Simulation summary

crystal & case & functional & result \\
\hline
gaseous BeF⁻ & singlet, anion of: beryllium monofluoride & ωB97X-D3(BJ) & zero-point energy 0.064 eV; harmonic wavenumber 1026 cm-1 \\
gaseous Te2⁻ & doublet, anion of: ditellurium & ωB97X-D3(BJ) & zero-point energy 0.016 eV; harmonic wavenumber 251 cm-1 \\
gaseous TiMeCl & name: chloro(methyl)titanium & ωB97X-D3(BJ) & zero-point energy 0.940 eV; lowest harmonic wavenumber 88 cm-1; highest harmonic wavenumber 3126 cm-1 \\
gaseous Ir(thd)(CO) & name: carbonyl(2,2,6,6-tetramethyl-3,5-heptanedionato)iridium & ωB97X-D3(BJ) & zero-point energy 8.004 eV \\
gaseous AuCl(NH3)⁻ & doublet, in loosely held pieces, anion of: amminechlorogold & ωB97X-D3(BJ) & zero-point energy 0.994 eV; lowest harmonic wavenumber 45 cm-1; highest harmonic wavenumber 3589 cm-1 \\
gaseous SiF3Cl⁺ & doublet, cation of: chlorotrifluorosilane & ωB97X-D3(BJ) & zero-point energy 0.291 eV; lowest harmonic wavenumber 117 cm-1; highest harmonic wavenumber 1128 cm-1 \\
gaseous Si(CF3) & name: (trifluoromethyl)silicon & ωB97X-D3(BJ) & zero-point energy 0.363 eV; lowest harmonic wavenumber 138 cm-1; highest harmonic wavenumber 1203 cm-1 \\
gaseous Ni(C2H4)(CO)3⁻ & doublet, in loosely held pieces, anion of: tricarbonyl(ethylene)nickel & ωB97X-D3(BJ) & zero-point energy 2.036 eV \\